Calculated properties

Within HSE06, a Si dangling bond (backed by three N) with P in place of the Si near the interface of SiO2 on Si3N4 (model 2) (2.3 Å into the amorphous Si3N4 from interface 1) (remark: one site in one model; the defect moves or rebonds away from this site; its depth differs with its charge; this method missed its lab check) is found to have a (0/-2) charge transition level above the VBM of amorphous Si₃N₄ of 3.18 eV.

Within HSE06, near-interface H interstitial in Si₃N₄/Si(111) (0.8 Å into the amorphous Si3N4 from interface 2, bonded to 1 N at charge +1, bonded to 1 Si at charge -1) (remark: one site in one model; the H stays a proton, with its electrons on the stack's own atoms; this method missed its lab check) is found to have a (0/-1) charge transition level above the VBM of amorphous Si₃N₄ of 2.16 eV and a trap level (0/-1) below E_C of a-Si₃N₄ of 2.28 eV.